Calculated properties

- tetragonal MoRu₄Cu [I422, No. 97]: PET-OMat-S (machine-learned potential) formation energy per atom 0.45 eV atom⁻¹
- tetragonal TlNa₂AgO₂ [I4/mmm, No. 139]: PBEsol formation energy per atom -0.82 eV atom⁻¹
- monoclinic Fe₃Ag₅CoNi [Pm, No. 6]: r²SCAN (remark: doubtful: it includes the strain energy of another functional's geometry) formation energy per atom 0.39 eV atom⁻¹
- triclinic BaK₂GeSSe₃ [P1, No. 1]: BEEF-vdW (remark: doubtful: it includes the strain energy of another functional's geometry) formation energy per atom -1.21 eV atom⁻¹
- tetragonal TaMnCu₆ [P4/mmm, No. 123]: PET-OMat-S (machine-learned potential) formation energy per atom 0.17 eV atom⁻¹
- monoclinic Ti₃Al₇ [C2/m, No. 12]: r²SCAN (remark: doubtful: it includes the strain energy of another functional's geometry) formation energy per atom -0.45 eV atom⁻¹
- monoclinic CaMg₅Se₆ [C2/m, No. 12]: r²SCAN formation energy per atom -1.59 eV atom⁻¹
- rhombohedral InGa₃Al₃As₇ [R3m, No. 160]: r2SCAN+D3(BJ)-ATM+SOC (remark: doubtful: it includes the strain energy of another functional's geometry) formation energy per atom -0.49 eV atom⁻¹
- orthorhombic Ba₂RuPdZn [Imm2, No. 44]: r²SCAN formation energy per atom -0.14 eV atom⁻¹
- PbSn2HgSe4 [Cmmm]: PBEsol formation energy per atom -0.37 eV atom⁻¹
- tetragonal Mg₃CoAu₂ [P4/mmm, No. 123]: LAK (remark: doubtful: it includes the strain energy of another functional's geometry) formation energy per atom -0.18 eV atom⁻¹
- Sc3RhIr2Ge3 [Amm2]: r²SCAN formation energy per atom -1.06 eV atom⁻¹
- CsK2Ag3C6 [C2/m]: MACE-MPA-0 (machine-learned potential) formation energy per atom 0.28 eV atom⁻¹
- monoclinic La₂NiZnO₆ [C2/m, No. 12]: r²SCAN (remark: doubtful: it includes the strain energy of another functional's geometry) formation energy per atom -2.59 eV atom⁻¹
- orthorhombic KRbMnF₅ [Pmmm, No. 47]: vdW-DF2 (remark: doubtful: it includes the strain energy of another functional's geometry) formation energy per atom -3.08 eV atom⁻¹
- monoclinic C₆H₈N₂ [P2₁/c, No. 14]: rVV10 formation energy per atom -0.11 eV atom⁻¹